First-principles data

NiAg5Cu6Sn4 (space group Pm) by HSE06 hybrid DFT -> density of states within about 0.4 eV of the Fermi level 0.242 states/eV per atom
TiVSn2S8 (space group P2/m) by rVV10 -> bulk modulus 42 GPa
KRbGeI4 (space group Cmcm) by DFT (PBEsol) (remark: doubtful: it relaxed to a cell whose proportions differ from the given one's by over 8%) -> volume 42.7 Å³ per atom
Hf2TiSe6, 2D slab by r²SCAN+D3(BJ)-ATM -> electron affinity 5.24 eV
Zr6RhSn (space group Pm-3), Au substituting for Rh, 1 in 4 by HSE06 hybrid DFT (remark: doubtful: it includes the strain energy of another functional's geometry) -> substitution energy -0.22 eV
HfSeHBr (space group R3m) by DFT-LDA -> mean electron effective mass 0.58 electron masses
TaMoO4(100) slab (space group I41md), 3.4 Å film by PBEsol+DMFT -> largest lasting moment of a d shell in the paramagnet 1.946 μB, largest instantaneous moment of a d shell 2.438 μB
Gd2S3-type scandium oxide(100) slab, 8.4 Å film by r²SCAN+rVV10 -> electron affinity 3.55 eV